DFT results

r²SCAN+rVV10 predicts that C5H7ClNO4PZn (P21/c) has an electron effective mass along b of 16 m_e and an electron effective mass m_e* at 6° from c of 28 m_e.

r²SCAN+U gives Rb2NaCrO4 (P21) an effective electron mass along a* of 12 m_e and an electron effective mass along b of 16 m_e.

r²SCAN+rVV10 predicts that Cs3OAt (P63/mmc) has an in-plane electron effective mass m*_ab of 0.31 m_e and an electron effective mass along c of 0.34 m_e.

r2SCAN meta-GGA predicts that Ag2Mg2SeO6 (C2/m) has an electron effective mass along a direction 13° from the reciprocal axis c* of 0.43 m_e, an electron effective mass along b of 0.57 m_e and an electron effective mass at 13° from the a axis of 0.73 m_e.

r²SCAN+U gives Cs3LiFeO4 (Cc) an electron effective mass at 23° from [101] of 3.9 m_e, an electron effective mass along b of 6.2 m_e and an electron effective mass at 3° from [10−1] of 50 m_e.

r²SCAN+U predicts that Sr3LaFe2Ta2O12 (P1) has an electron effective mass along [100] of 1.4 m_e and an electron effective mass along b of 12 m_e.

r2SCAN meta-GGA gives LiNO3 (R-3c) an in-plane electron effective mass m*_ab of 3.2 m_e and an electron effective mass along c of 12 m_e.

r²SCAN+rVV10 predicts that SrMg3Br8 (R-3m) has an in-plane electron effective mass m*_ab of 0.31 m_e and an electron effective mass along c of 0.39 m_e.